First-principles data

We ran r²SCAN on the (11-20) face of ordered HfAs0.5P0.5 (space group P63/mmc, #194) (9.2 Å film) (remark: doubtful: it includes the strain energy of another functional's geometry) and found that its surface energy γ is 1.83 J m⁻².
When the (11-20) surface of CoAuSn6 (space group R-3) (12.6 Å film) is calculated with HSEsol (remark: doubtful: it includes the strain energy of another functional's geometry), the surface energy γ is 0.78 J m⁻².
When the (001) surface of IrGa2O6 (space group Pnnm) (12.5 Å film) is calculated with MACE-MPA-0 (machine-learned potential), the surface energy γ is 1.12 J m⁻².
We ran r2SCAN+D3(BJ) on the (110) face of magnesium molybdenum nitride Mg3MoN4 (space group C2/m, #12) (11.2 Å film) and found that its surface energy γ is 2.22 J m⁻².
When the (110) face of Ba2GeO2Te2 (space group P21/m, #11) (9.3 Å film) is calculated with LDA (remark: doubtful: it includes the strain energy of another functional's geometry), the surface energy γ is 0.52 J m⁻².
We ran r²SCAN on the (10-10) face of beta-HCoO2 (6.6 Å film) and found that its surface energy γ is 2.67 J m⁻².
When the (100) face of B3N2P (space group I-4m2, #119) (8.3 Å film) is calculated with HSE06 (remark: doubtful: it includes the strain energy of another functional's geometry), the surface energy γ is 1.14 J m⁻².
When the (10-10) face of lead aluminum zirconium oxide PbAl2ZrO6 (space group P-3m1, #164) (9.0 Å film) is calculated with PBEsol, the surface energy γ is 0.38 J m⁻².
When the (010) surface of CaAu3Sn3 (space group P21/m) (7.0 Å film) is calculated with r2SCAN+SOC (remark: doubtful: it includes the strain energy of another functional's geometry), the surface energy γ is 0.54 J m⁻².
When the (010) face of Sc6As5Se (space group C2/m, #12) (5.7 Å film) is calculated with LDA (remark: doubtful: it includes the strain energy of another functional's geometry), the surface energy γ is 1.83 J m⁻².
When the (11-20) face of dihafnium sulfide (space group P-3m1, #164) (5.1 Å film) is calculated with r2SCAN+SOC (remark: doubtful: it includes the strain energy of another functional's geometry), the surface energy γ is 1.82 J m⁻².
When the (100) surface of Ca2Pd2Ag (space group Immm) (6.7 Å film) is calculated with PBEsol, the surface energy γ is 1.09 J m⁻².
When the (110) face of ordered LaSe0.8S0.2 (space group I4/mmm, #139) (9.0 Å film) is calculated with HSE06 (remark: doubtful: it includes the strain energy of another functional's geometry), the surface energy γ is 0.47 J m⁻².
When the (001) surface of IrGe4 (space group Ccce) (5.7 Å film) is calculated with PET-MAD-S 1.6 (machine-learned potential), the surface energy γ is 1.13 J m⁻².
We ran BLYP on the (0001) face of Sm-type elemental lithium (5.0 Å film) (remark: doubtful: it includes the strain energy of another functional's geometry) and found that its surface energy γ is 0.34 J m⁻².
When the (110) face of intermetallic ScTi4Ir5 (space group P4/mmm, #123) (8.3 Å film) is calculated with r2SCAN+SOC (remark: doubtful: it includes the strain energy of another functional's geometry), the surface energy γ is 2.23 J m⁻².